Calculated properties

Crystal  Space group  Case  Functional  Remark  Result
Sc₆Al₂O  Fm3̄m  -  PBEsol  -  compression modulus 84 GPa
La3IrNi2Zn3  -  (10-10) film, about 12 Å thick (on the ordered crystal's own axes), with Sm for the outermost La  PBEsol  -  near-Fermi-level density of states (DOS, window half-width ≈ 0.2 eV) 1.570 states/eV per atom; spin polarisation near the Fermi level 67.61 %; largest on-site spin moment 5.643 μB
Ni₈Cu₃  C2/m  neutral Cu-on-Ni antisite defect (next to 2 Cu and 10 Ni), 33-atom simulation cell  HSE06  -  total spin magnetic moment of the cell 18.6 μB; largest on-site spin moment 1.015 μB
Pb₅SSe₂Te₂  Immm  neutral vacancy on the Se sublattice, 30-atom host supercell, chemical potentials taken from the elemental phases  rev-vdW-DF2  doubtful: it includes the strain energy of another functional's geometry  E_form 2.40 eV
Sr₂PtZn(100) surface  P2₁/m  t_film = 5.8 Å  HISS  -  computed bandgap energy 0.00 eV
KSr₂RuO₅(010) surface  Immm  t_film = 9.1 Å  PBEsol+DMFT  not the ground state  computed bandgap energy 0.47 eV
TaAu5  P-62m  (10-10) surface, 17.1 Å film  HSE06  -  computed bandgap energy 0.00 eV
B11 TiAg(101) surface  P4/nmm  t_film = 13.5 Å  HISS  doubtful: it includes the strain energy of another functional's geometry  surface formation energy 1.93 J m-2
ScRhNiZn  F4̄3m  neutral Rh-on-Sc antisite defect, 32-atom simulation cell  HSE06  -  near-Fermi-level density of states (DOS, window half-width ≈ 0.4 eV) 0.313 states/eV per atom
TiCoSi  P31m  -  SCAN+rVV10  -  near-Fermi-level density of states (DOS, window half-width ≈ 0.4 eV) 0.618 states/eV per atom
lithium metasilicate  Cmc2₁  substitutional B impurity at the Si site, 1/6 substitution  LAK  -  computed largest energy gap near the Fermi level 5.285 eV; computed E_LUMO − E_HOMO 1.069 eV
Sc₄Pt₃Ga  R3̄m  -  PBEsol  -  volume per atom 17.6 Å³/atom
Ta₃Ge₂  P4/mbm  neutral interstitial C, 30-atom simulation cell  HSE06  -  near-Fermi-level density of states (DOS, window half-width ≈ 0.4 eV) 0.425 states/eV per atom
Cu₂CdGeSSe₃(010) surface  Cm  t_film = 8.0 Å  AM05  -  CBM depth below vacuum 4.17 eV
Mg₂AgInS₄  I4̄2m  substitutional Sb impurity at the Mg site, 1/10 substitution  PBEsol  -  computed largest energy gap near the Fermi level 1.361 eV; computed E_LUMO − E_HOMO 0.000 eV
CaMgS2  Cmcm  (001) surface, 16.4 Å film  rev-vdW-DF2  -  CBM depth below vacuum 2.43 eV
HfZr₂Fe₉  R3̄m  -  PBEsol  -  volume per atom 13.0 Å³/atom
Ti₂NbIn(110) surface  P4/mmm  t_film = 7.1 Å  r²SCAN+SOC  -  electron work function 4.41 eV
Mg₂ZnHgSe₂Te₂  Amm2  -  MACE-MPA-0 (machine-learned potential)  -  Hill shear modulus 15.52 GPa; VRH-averaged elastic modulus E 41.18 GPa; frequency of the highest optical mode at Γ in the computed cell 260.4 cm⁻¹; E_mix (ref. Zn₃HgSe₂Te₂ and Mg₃HgSe₂Te₂, both Amm2) 14.80 meV/atom; ν_VRH 0.327; v_L (polycrystal) 3.491 km/s
Cu3Au-type PdCu₃  -  substitutional Y impurity at the Pd site, 1/8 substitution  r²SCAN  -  cell parameter a 3.710 Å; average distance from the dopant site to its 12 nearest neighbors 2.718 Å; volumetric strain based on volume per atom 3.150 %
Cu₂NiO₃(010) surface  Pmmn  t_film = 4.7 Å  PBEsol  not the ground state; doubtful  largest on-site spin moment 0.151 μB
Ta2AgAl3  P63/mmc  -  r²SCAN+SOC  doubtful: it includes the strain energy of another functional's geometry  formation energy per atom -0.28 eV per atom
TiCu₂Al  Fm3̄m  substitutional Ni impurity at the Al site, 1/8 substitution  r²SCAN  -  ΔE_sub 0.82 eV
MoRu₆  C2/m  -  optB86b-vdW  -  near-Fermi-level density of states (DOS, window half-width ≈ 0.2 eV) 1.087 states/eV per atom
NaCu₄S₄  P3̄m1  -  rev-vdW-DF2  -  near-Fermi-level density of states (DOS, window half-width ≈ 0.4 eV) 0.264 states/eV per atom
Ba4Ta2O9  P63/m  Bi substituting for Ba (site 3 of 3), 1 in 8  SCAN  doubtful: it includes the strain energy of another functional's geometry  ΔE_sub 6.13 eV
HfVO₄  C2/m  -  r²SCAN+D3(BJ)  -  largest on-site spin moment 0.796 μB
Ge5Sb3  Pm-3m  -  PBEsol  doubtful  near-Fermi-level density of states (DOS, window half-width ≈ 0.4 eV) 0.487 states/eV per atom
Au₄InSb₃O₈  R3̄m  -  PBEsol  -  formation energy per atom -0.74 eV per atom
Sr2Pd4P3Sb  P-4m2  neutral Sb interstitial, 30-atom cell, from the pure elements  r²SCAN  -  E_form 0.89 eV
Pd2In  C2/m  (110) surface, 14.7 Å film  BLYP  doubtful: it includes the strain energy of another functional's geometry  surface formation energy 0.78 J m-2
In₃PAs₂(100) surface  Imm2  t_film = 8.5 Å  LAK  -  CBM depth below vacuum 3.84 eV